Computed values

At the r²SCAN level, substitutional Zn on the Pd site (next to 2 Mg, 4 Mn and 6 Pd) in MgMn₂Pd₅ [C2/m, #12] (substituted fraction x = 1/20) shows a lattice constant a of 5.684 Å, a lattice constant b of 5.686 Å, a lattice constant c of 7.951 Å, a mean distance from the doped site to its 12 nearest neighbours of 2.763 Å and a change in volume per atom of -0.222 %.
At the GGA-PBEsol level, Al₅PSb₄ [I4̄, #82] (remark: doubtful) shows a mean electron effective mass of 0.33 electron masses.
At the HSE level, an YInV₂O₈(1 0 0) slab [I4̄m2, #119] (3.5-Å-thick slab) shows an electron affinity of 4.47 eV.
According to r2SCAN+SOC, Ca2Zn3Ge [Pmc21] has a calculated band gap of 0.00 eV.
According to PBEsol+SOC, La substituting for U in UOs2 [P63/mmc] (25% La) has a density of states within about 0.4 eV of the Fermi level of 1.574 states/eV per atom, a net spin moment of the cell of 0.433 μB, a largest spin moment on one atom of 0.328 μB and a largest orbital moment on one atom, in size of 0.298 μB.
According to vdW-DF2, an InAl₃P₂Sb₂(112̄0) slab [R3m, #160] (10.5-Å-thick slab) has a calculated smallest direct gap of 1.171 eV.
According to GGA-PBEsol, a neutral Cu-on-Al antisite defect (site 2 of 4) in Rh₂CuAgAl₈ [P1̄, #2] (supercell size: 24 atoms) has a density of states within about 0.4 eV of the Fermi level of 0.252 states/eV per atom.
At the r2SCAN+rVV10 level, V substituting for Ti in LiNbO3-type ZnTiO3 [R3c] (1 in 8) shows a net spin moment of the cell of 1 μB and a largest spin moment on one atom of 0.848 μB.
According to N12, a Rh₂Sb(1 0 0) slab [Pnma, #62] (11.4-Å-thick slab) has a density of states within about 0.4 eV of the Fermi level of 0.878 states/eV per atom.
According to rev-vdW-DF2, Hf₂ZrTi₂S₁₀ [C2/m, #12] (remark: doubtful: the gap is so narrow that the bands may be inverted) has a hole mass (harmonic mean over directions) of 0.580 m_e.
According to rVV10, In substituting for Sn (site 2 of 3) in Sn5Te7 [P-3m1] (1 in 15) has a substitution energy of -0.06 eV.
According to DFT-LDA, the neutral N self-interstitial in Hf₄ZnN₂S [P6̄m2, #187] (supercell size: 32 atoms) has a density of states within about 0.4 eV of the Fermi level of 0.311 states/eV per atom.
According to GGA-PBEsol, a HfRhPdSn(1 1 0) slab [F4̄3m, #216] (4.6-Å-thick slab) has a work function of 4.15 eV.
At the vdW-DF-C09 level, the (101) surface of Ca3Pd2 [P4/mbm] (14.5 Å film) shows a work function of 2.23 eV.
At the MACE-MPA-0 (machine-learned potential) level, Rh4Co5 [I4/mmm] shows a shear modulus (Hill average) of 109.4 GPa, a Young's modulus (Hill average) of 280.7 GPa, an elastic constant C11 of 384.4 GPa, an elastic constant C12 of 95.48 GPa, an elastic constant C13 of 164.1 GPa and an elastic constant C33 of 318.9 GPa.
According to GGA-PBEsol, substitutional Sn on the In site (site 4 of 6) in In₆GaPAs₆ [Imm2, #44] (substituted fraction x = 1/12) has a substitution energy of 0.83 eV.